DFT results

Formula, Symmetry, Functional, Result
Pd2Rh7Ni, "C2, No. 5", r²SCAN, mean interatomic distance between rhodium and its 12 nearest neighbouring atoms 2.685 Å; mean interatomic distance between nickel and its 12 nearest neighbouring atoms 2.665 Å
Ru4Ir3RhCo2, C2, GGA-PBEsol, mean interatomic distance between rhodium and its 12 nearest neighbouring atoms 2.667 Å; mean interatomic distance between iridium and its 12 nearest neighbouring atoms 2.667 Å
TaMoRuCoRh4, Amm2, r²SCAN, mean interatomic distance between rhodium and its 12 nearest neighbouring atoms 2.694 Å